{"compound": "orthorhombic ordered In0.5Ga0.5As", "space_group": "Cmmm", "method": "DFT (LDA)", "density of states within about 0.2 eV of the Fermi energy [states/eV per atom]": 0.504}
{"compound": "cubic ZnIrBa2S6", "space_group": "Fm-3m", "method": "DFT (r2SCAN)", "density of states within about 0.2 eV of the Fermi energy [states/eV per atom]": 1.257, "Hill-averaged shear modulus GH [GPa]": 16.58, "modulus of elasticity (Hill average) [GPa]": 46.18, "elastic stiffness constant C11 [GPa]": 93.85, "elastic stiffness constant C12 [GPa]": 60.45, "elastic stiffness constant C44 [GPa]": 16.50}
{"compound": "rhombohedral RhAuO2", "space_group": "R-3m", "system": "shear strain of +5.4% between the [1-100] and [0001] directions", "method": "BLYP", "calculated VBM–CBM gap [eV]": 0.37}
{"compound": "rhombohedral Cu7Ag", "space_group": "R-3m", "method": "EAM (force field)", "elastic stiffness constant C44 [GPa]": 25.75, "Poisson's ratio (Hill)": 0.394, "polycrystalline longitudinal elastic wave velocity vl [km s⁻¹]": 4.162, "transverse wave speed cT in a polycrystalline solid [km s⁻¹]": 1.744, "Debye characteristic temperature from elastic data [K]": 251.6}
{"compound": "Pt5Ni7", "space_group": "Pmmm", "method": "MACE-MPA-0 (machine-learned potential)", "wavenumber of the lowest-lying optical phonon at the Brillouin zone centre (negative if imaginary) [cm-1]": 70.93}
{"compound": "CdSn2Se2Te", "space_group": "Fmmm", "method": "DFT (LDA)", "calculated VBM–CBM gap [eV]": 0.00}
{"compound": "orthorhombic Al7Pt5", "space_group": "Amm2", "method": "EAM (force field)", "wavenumber of the lowest-lying optical phonon at the Brillouin zone centre (negative if imaginary) [cm-1]": 59.25}
{"compound": "orthorhombic NbScBa2O6", "space_group": "Amm2", "system": "-4.5% biaxial strain parallel to (010), zero out-of-plane strain", "method": "DFT (PBEsol)", "remark": "doubtful", "relative permittivity εr (electronic contribution, averaged over directions)": 5.417, "long-wavelength index of refraction (isotropic average)": 2.328}